Computed values

optB88-vdW//rev-vdW-DF2 gives the reaction Ni(Me-amd)2(g) + BH3(g) → Ni(s) + BH2N(C(CH3)(NCH3))(CH3)(g) + HMe-amd(g) (HMe-amd: N,N'-dimethylacetamidine, Me-amd: N,N'-dimethylacetamidinate) (remark: this method missed its lab check, putting depositions too far uphill) a ΔEel for the reaction of -2.63 eV, a free energy change of the reaction at 200 °C, 1 bar of each gas of -2.48 eV, a free energy change of the reaction at 300 °C, 1 bar of each gas of -2.48 eV and a free energy change of the reaction at 400 °C, 1 bar of each gas of -2.47 eV.
optB88-vdW//rev-vdW-DF2 predicts that the formation of W(s), CO2(g) and 2 Cl2(g) from WOCl4(g) and CO(g) (remark: this method missed its lab check, putting depositions too far uphill) has a ΔEel for the reaction of 4.30 eV, a free energy change of the reaction at 200 °C, 1 bar of each gas of 3.82 eV, a free energy change of the reaction at 300 °C, 1 bar of each gas of 3.72 eV and a free energy change of the reaction at 400 °C, 1 bar of each gas of 3.62 eV.
r2SCAN+rVV10//rev-vdW-DF2 predicts that the reaction Co(iPr-amd)2(g) + 3/2 chd(g) → Co(s) + 21/2 C2H4(g) + 4 HCN(g) (chd: 1,3-cyclohexadiene, iPr-amd: N,N'-diisopropylacetamidinate) (remark: this method missed its lab check, putting depositions too far uphill) has a ΔEel for the reaction of 14.14 eV, a free energy change of the reaction at 200 °C, 1 bar of each gas of 3.42 eV, a free energy change of the reaction at 300 °C, 1 bar of each gas of 1.44 eV and a free energy change of the reaction at 400 °C, 1 bar of each gas of -0.53 eV.
RPBE//rev-vdW-DF2 gives the reaction HfCl4(g) + 3/2 Si2H6(g) → HfSi(s) + 2 SiCl2(g) + 9/2 H2(g), per HfCl4 consumed (remark: this method missed its lab check, putting depositions too far uphill) a ΔEel for the reaction of 3.63 eV, a free energy change of the reaction at 200 °C, 1 bar of each gas of 1.19 eV, a free energy change of the reaction at 300 °C, 1 bar of each gas of 0.73 eV and a free energy change of the reaction at 400 °C, 1 bar of each gas of 0.27 eV.
r2SCAN+rVV10//rev-vdW-DF2 predicts that the reaction ZrBr4(g) + 3 Al(CH3)3(g) → ZrAl3(s) + 5/2 C2H6(g) + 4 CH3Br(g) (remark: this method missed its lab check, putting depositions too far uphill) has a ΔEel for the reaction of 2.63 eV, a free energy change of the reaction at 200 °C, 1 bar of each gas of 2.39 eV, a free energy change of the reaction at 300 °C, 1 bar of each gas of 2.28 eV and a free energy change of the reaction at 400 °C, 1 bar of each gas of 2.20 eV.
rev-vdW-DF2 predicts that the deposition of ZrSi2(s) from ZrCl4(g) and 6 SiHCl3(g), releasing 4 SiCl4(g) and 6 HCl(g) (remark: this method missed its lab check, putting depositions too far uphill) has a ΔEel for the reaction of 4.95 eV, a free energy change of the reaction at 200 °C, 1 bar of each gas of 3.50 eV, a free energy change of the reaction at 300 °C, 1 bar of each gas of 3.22 eV and a free energy change of the reaction at 400 °C, 1 bar of each gas of 2.93 eV.
rev-vdW-DF2 predicts that the reaction 12 HfCpCl3(g) + SiCl4(g) → Hf2Si(s) + 10 HfCl4(g) + 30 C2H2(g) (remark: this method missed its lab check, putting depositions too far uphill) has a ΔEel for the reaction of 75.12 eV, a free energy change of the reaction at 200 °C, 1 bar of each gas of 50.62 eV, a free energy change of the reaction at 300 °C, 1 bar of each gas of 46.13 eV and a free energy change of the reaction at 400 °C, 1 bar of each gas of 41.62 eV.
r2SCAN+rVV10//rev-vdW-DF2 gives the reaction Rh(MeCp)(chd)(g) + 5/4 chd(g) → Rh(s) + 13/4 C6H6(g) + 11/4 H2(g) (chd: 1,3-cyclohexadiene) (remark: this method missed its lab check, putting depositions too far uphill) a ΔEel for the reaction of -0.30 eV, a free energy change of the reaction at 200 °C, 1 bar of each gas of -3.09 eV, a free energy change of the reaction at 300 °C, 1 bar of each gas of -3.55 eV and a free energy change of the reaction at 400 °C, 1 bar of each gas of -4.02 eV.